## Li₂Pd (P6/mmm)
r²SCAN+rVV10 results
density: 4.88 g/cm³
energy above competing phases: -22 meV/atom
cohesive energy: 2.87 eV/atom
states at Fermi level: 0.23 per eV per atom

## Y₂PdSb₂ (R3m)
r²SCAN results
density: 6.60 g/cm³
energy above competing phases: 39 meV/atom
cohesive energy: 4.75 eV/atom
states at Fermi level: 0.12 per eV per atom

## OsSbTe (P2₁/c)
r²SCAN+rVV10 results
density: 10.88 g/cm³
energy above competing phases: -15 meV/atom
cohesive energy: 4.77 eV/atom
measured: density 10.96 g/cm³ (arsenopyrite type, 298 K, X-ray density)

## AlSiP (R3m)
r²SCAN results
density: 2.33 g/cm³
energy above competing phases: 61 meV/atom
cohesive energy: 4.33 eV/atom

## SrLuCuSe₃ (Cmcm)
r²SCAN results
density: 6.56 g/cm³
energy above competing phases: -31 meV/atom
cohesive energy: 4.69 eV/atom

## SrSc₂S₄ (Pnma)
r²SCAN results
density: 3.34 g/cm³
energy above competing phases: -39 meV/atom
cohesive energy: 5.41 eV/atom

## Ru₂VSi (Fm-3m)
r²SCAN results
density: 9.11 g/cm³
energy above competing phases: -76 meV/atom
cohesive energy: 6.13 eV/atom
states at Fermi level: 0.51 per eV per atom

## TcNi₇ (Fm-3m)
r²SCAN results
density: 9.48 g/cm³
energy above competing phases: 102 meV/atom
cohesive energy: 4.77 eV/atom
states at Fermi level: 1.07 per eV per atom

## BaCa2UN4 (Fmm2)
r²SCAN results
density: 6.30 g/cm³
energy above competing phases: 89 meV/atom
cohesive energy: 5.14 eV/atom

## Li₂Sr₂Mg₁₅ (R-3m)
r²SCAN results
density: 1.88 g/cm³
energy above competing phases: 19 meV/atom
cohesive energy: 1.75 eV/atom
states at Fermi level: 0.43 per eV per atom

## CdAlSbTe (Pmm2)
r²SCAN results
density: 5.01 g/cm³
energy above competing phases: 67 meV/atom
cohesive energy: 2.72 eV/atom

## K2C2O4 (Pbam)
r²SCAN+rVV10 results
density: 2.50 g/cm³
energy above competing phases: 33 meV/atom
cohesive energy: 5.28 eV/atom

## BeSe (P63/mmc)
r²SCAN+rVV10 results
density: 4.96 g/cm³
energy above competing phases: 544 meV/atom
cohesive energy: 3.69 eV/atom
measured: BeSe (F-43m): cohesive energy 725 kJ/mol (heats of formation); BeSe (sphalerite, F-43m): density 4.315 g/cm³

## Bi₂WO₆ (bismuth tungstate) (Pca2₁)
r²SCAN results
density: 9.28 g/cm³
energy above competing phases: -44 meV/atom
cohesive energy: 5.13 eV/atom
measured: density 9.5 g/cm³

## KY(TeO3)2 (Pnma)
r²SCAN results
density: 4.52 g/cm³
energy above competing phases: -27 meV/atom
cohesive energy: 4.69 eV/atom

## LiMgPdSn-type TiFeCoAl
r²SCAN+rVV10 results
density: 6.63 g/cm³
energy above competing phases: -21 meV/atom
cohesive energy: 5.12 eV/atom

## Pr₂Pt₂In (P4/mbm)
r²SCAN results
density: 10.81 g/cm³
energy above competing phases: 30 meV/atom
states at Fermi level: 0.60 per eV per atom

## BaTaS3 (P63/mmc)
r²SCAN results
density: 5.82 g/cm³
energy above competing phases: 14 meV/atom
cohesive energy: 5.53 eV/atom
states at Fermi level: 0.23 per eV per atom
measured: density 5.8 g/cm³ (hexagonal, BaVS3 type)

## LaVN3 (P1)
r²SCAN results
density: 5.98 g/cm³
energy above competing phases: 52 meV/atom
cohesive energy: 5.85 eV/atom

## BaNiO3 (P63cm)
r²SCAN+U results
density: 6.12 g/cm³
energy above competing phases: -69 meV/atom

## K5AuCl4 (C2/m)
rev-vdW-DF2 results
density: 2.78 g/cm³
energy above competing phases: 24 meV/atom

## Mn₂InMo₃Se₈ (R-3m)
r²SCAN results
density: 5.74 g/cm³
energy above competing phases: 157 meV/atom
cohesive energy: 3.89 eV/atom

## Y₂Rh₃In₅ (Cmc2₁)
r²SCAN results
density: 8.40 g/cm³
energy above competing phases: 29 meV/atom
cohesive energy: 4.31 eV/atom
states at Fermi level: 0.52 per eV per atom

## CaLaAlO₄ (I4mm)
r²SCAN results
density: 5.30 g/cm³
energy above competing phases: 29 meV/atom
cohesive energy: 6.47 eV/atom